Computed values

[r2SCAN] TiGeO4 in I-4m2 (remark: without LO-TO splitting): highest Γ-point phonon frequency = 762 1/cm